r2SCAN+D3(BJ) run on Sc3InAl3N7 (Cm), neutral vacant N site (site 1 of 7), supercell size: 42 atoms, reference: pure elements finished: E_form = 3.99 eV
r2SCAN+SOC run on Sr2In2Al (C2/m), neutral native Al interstitial, supercell size: 30 atoms, reference: pure elements (remark: doubtful: it includes the strain energy of another functional's geometry) finished: E_form = 1.06 eV
HSE06 run on BiSb2GaSe6, neutral vacant Sb site (5-fold site) in a sheet, supercell size: 20 atoms, reference: pure elements (remark: doubtful: it includes the strain energy of another functional's geometry) finished: E_form = 0.99 eV
MS-B86bl run on Mg2HfO4 (I41/amd), neutral O vacancy, 28-atom cell, from the pure elements finished: E_form = 6.40 eV